{"formula": "Zn2IrSr", "sg": "P63/mmc, No. 194", "case": "Au(Zn) center, substitution level 1/16", "xc": "DFT (r2SCAN)", "a-axis length [Å]": 4.313, "c [Å]": 10.77, "avg. dopant–NN distance (6 neighbors) [Å]": 2.725, "relative change in volume per atom [%]": 0.869}
{"formula": "Cu3Sr2O5", "sg": "Cmmm, No. 65", "case": "Ag(Cu) center (site 1 of 2), substitution level 1/12", "xc": "DFT (r2SCAN)", "a-axis length [Å]": 3.929, "b [Å]": 19.64, "c [Å]": 3.456, "avg. dopant–NN distance (4 neighbors) [Å]": 2.148, "relative change in volume per atom [%]": 1.409}
{"formula": "Ga2Sc3N5", "case": "(001) slab, film thickness ~8 Å, {110}-oriented with respect to the parent cubic axes", "xc": "DFT-PBEsol", "a-axis length [Å]": 3.094, "b [Å]": 4.440, "average distance from each atom to its closest neighbor [Å]": 2.085, "thickness between the outermost atoms [Å]": 5.970}
{"formula": "hcp Co", "sg": "P63/mmc", "xc": "DFT (r2SCAN)", "a-axis length [Å]": 2.466, "c [Å]": 4.016, "lab value": "a = 2.51, c = 4.1 Å (α, hcp)"}
{"formula": "SrNaAs", "sg": "F-43m, No. 216", "xc": "DFT (r2SCAN)", "a-axis length [Å]": 7.198}
{"formula": "B2 CuPd", "sg": "Pm-3m, No. 221", "case": "Mg(Pd) center, substitution level 1/16", "xc": "DFT (r2SCAN)", "a-axis length [Å]": 2.983, "avg. dopant–NN distance (8 neighbors) [Å]": 2.619, "relative change in volume per atom [%]": 0.342}
{"formula": "InPt2Mg", "sg": "P4/mmm, No. 123", "case": "Ag(Pt) center, substitution level 1/16", "xc": "DFT (r2SCAN)", "a-axis length [Å]": 4.211, "c [Å]": 3.754, "avg. dopant–NN distance (12 neighbors) [Å]": 2.897, "relative change in volume per atom [%]": 0.837}
{"formula": "CNAS (Ca3Al3Si2NbO14)", "case": "Co(Al) center, substitution level 1/6", "xc": "hybrid DFT (HSE06)", "a-axis length [Å]": 8.025, "c [Å]": 4.930, "avg. dopant–NN distance (4 neighbors) [Å]": 1.878, "relative change in volume per atom [%]": 0.658}
{"formula": "Ga2Zn3Se6", "sg": "R3, No. 146", "xc": "DFT (r2SCAN)", "a-axis length [Å]": 6.867, "c [Å]": 19.36}
{"formula": "Y2GeCl2", "case": "Br(Cl) center in a sheet, substitution level 1/14", "xc": "DFT (r2SCAN)", "a-axis length [Å]": 4.081, "thickness between the outermost atoms [Å]": 6.563, "avg. dopant–NN distance (3 neighbors) [Å]": 2.971, "change in the in-plane area per atom [%]": 0.200}
{"formula": "Fe2Nb", "sg": "Fd-3m, No. 227", "case": "Zn(Fe) center, substitution level 1/16", "xc": "DFT-PBEsol", "a-axis length [Å]": 6.716, "avg. dopant–NN distance (6 neighbors) [Å]": 2.419, "relative change in volume per atom [%]": 1.257}
{"formula": "2H-molybdenum ditelluride", "sg": "P63/mmc, No. 194", "case": "Y(Mo) center, substitution level 1/8", "xc": "rev-vdW-DF2", "a-axis length [Å]": 3.585, "c [Å]": 14.01, "avg. dopant–NN distance (6 neighbors) [Å]": 2.934, "relative change in volume per atom [%]": 2.512}
{"formula": "Cu2ZnSnSe2Te2", "sg": "Fmm2", "xc": "DFT (r2SCAN)", "a-axis length [Å]": 8.318, "b [Å]": 8.416, "c [Å]": 11.81}
{"formula": "PtTi3", "sg": "Pm-3n, No. 223", "case": "Nb(Ti) center, substitution level 1/24", "xc": "DFT (r2SCAN)", "a-axis length [Å]": 5.029, "avg. dopant–NN distance (14 neighbors) [Å]": 2.935, "relative change in volume per atom [%]": 0.382}
{"formula": "Nb4Co5Sb5", "sg": "I-4", "xc": "DFT (r2SCAN)", "a-axis length [Å]": 9.274, "c [Å]": 5.916}
{"formula": "Ba4PoI4", "sg": "C2/m, No. 12", "case": "Te(I) center (5-fold site), substitution level 1/12", "xc": "DFT (r2SCAN)", "a-axis length [Å]": 16.38, "b [Å]": 4.994, "c [Å]": 12.19, "avg. dopant–NN distance (5 neighbors) [Å]": 3.424, "relative change in volume per atom [%]": 1.257}
{"formula": "RhHfP", "sg": "P31m, No. 157", "xc": "DFT (r2SCAN)", "a-axis length [Å]": 6.451, "c [Å]": 3.757}
{"formula": "Ni5Ge3", "sg": "P63/mcm, No. 193", "xc": "DFT (r2SCAN)", "a-axis length [Å]": 6.849, "c [Å]": 4.834}
{"formula": "MnY2S4", "sg": "Cmc21, No. 36", "case": "N(S) center (site 4 of 4), substitution level 1/16", "xc": "DFT (r2SCAN)", "remark": "not the ground state", "a-axis length [Å]": 3.766, "b [Å]": 12.29, "c [Å]": 12.60, "avg. dopant–NN distance (4 neighbors) [Å]": 2.205, "relative change in volume per atom [%]": -3.465}
{"formula": "MoHfO4", "sg": "I41/amd, No. 141", "xc": "hybrid DFT (HSE06)", "a-axis length [Å]": 4.979, "c [Å]": 9.960, "mass per unit volume [g/cm^3]": 9.104, "average distance from each atom to its closest neighbor [Å]": 2.145, "smallest interatomic separation [Å]": 2.139}
{"formula": "D03 triiron silicide", "case": "Ti(Fe) center (next to 4 Fe and 4 Si), substitution level 1/24", "xc": "DFT (r2SCAN)", "remark": "doubtful", "a-axis length [Å]": 5.658, "avg. dopant–NN distance (8 neighbors) [Å]": 2.541, "relative change in volume per atom [%]": 1.967}
{"formula": "WPO5", "sg": "C2/c, No. 15", "xc": "DFT (r2SCAN)", "a-axis length [Å]": 7.112, "b [Å]": 7.858, "c [Å]": 7.272}
{"formula": "AgBa2B2O6", "sg": "C2/m, No. 12", "case": "Si(B) center, substitution level 1/6", "xc": "DFT (r2SCAN)", "a-axis length [Å]": 10.54, "b [Å]": 5.277, "c [Å]": 6.397, "avg. dopant–NN distance (3 neighbors) [Å]": 1.567, "relative change in volume per atom [%]": 2.275}
{"formula": "La6PS5", "sg": "C2/m, No. 12", "xc": "DFT (r2SCAN)", "a-axis length [Å]": 7.252, "b [Å]": 12.57, "c [Å]": 7.241, "mass per unit volume [g/cm^3]": 5.468, "average distance from each atom to its closest neighbor [Å]": 2.943, "interaxial angle β in the conventional cell [deg]": 109.5}